Within r2SCAN+rVV10, Tl2PbTe2 [R-3m] is found to have a ρ of 8.40 g cm⁻³, a ΔE vs. competing phases of 25 meV per atom and an E_coh of 2.95 eV/atom.
Within r²SCAN, Ca1 Mg1 Sn1 [Pnma] is found to have a ρ of 3.77 g cm⁻³, a ΔE vs. competing phases of -90 meV per atom, an E_coh of 2.99 eV/atom and a D(EF) of 0.04 per eV per atom.